Simulation summary

Calculations on Sr3Pd2P3 (Cmcm, #63) with DFT-r2SCAN yield an enthalpy of formation of -1.1 eV/atom.
Calculations on MgBe15Ge16P32 (P-4, #81) with DFT-HSE06 yield an enthalpy of formation of -0.3 eV/atom.
With DFT-r2SCAN, we obtain for Co3AgN (Pm-3m, #221) an enthalpy of formation of 0.1 eV/atom.
With DFT-r2SCAN, we obtain for BaC4O4 (I4/mcm, #140) an enthalpy of formation of -1.3 eV/atom.
Calculations on HfZr2N4 (Pnma, #62) with DFT-HSE06 yield an enthalpy of formation of -1.6 eV/atom.
Calculations on Ni3(AsO4)2 (Cmce, #64) with r2SCAN+U+rVV10 yield an enthalpy of formation of -1.4 eV/atom. Measurements on Ni3(AsO4)2 (phase not stated) find a formation enthalpy of -1849.3 kJ/mol (298.15 K).
With r2SCAN+rVV10, we obtain for AgIn2AsSe2 (I-4m2, #119) an enthalpy of formation of -0.4 eV/atom.
With r2SCAN+U, we obtain for BaMo6O10 (Pnma, #62) an enthalpy of formation of -1.9 eV/atom.
With r2SCAN+rVV10, we obtain for LaInO3 (Ibca) an enthalpy of formation of -2.7 eV/atom.
With r2SCAN+U, we obtain for Sr16Mn7Mo8AsO48 (P1, #1) an enthalpy of formation of -2.6 eV/atom.
With BEEF-vdW, we obtain for CaPd (Pm-3m, #221) an enthalpy of formation of -0.7 eV/atom.
With DFT-r2SCAN, we obtain for Pd5Cd2Tl (I4/mmm) an enthalpy of formation of -0.3 eV/atom.
Calculations on ordered Hf0.25Ti0.75N (R-3m, #166) with DFT-r2SCAN yield an enthalpy of formation of -1.9 eV/atom.
With DFT-HSE06, we obtain for ordered Mg0.75Hg0.25O (Pmn21, #31) an enthalpy of formation of -2.1 eV/atom.
Calculations on ZrNbC2 (R-3m, #166) with DFT-r2SCAN yield an enthalpy of formation of -0.8 eV/atom.
Calculations on YBiO4 (P2/c, #13) with DFT-r2SCAN yield an enthalpy of formation of -2.2 eV/atom.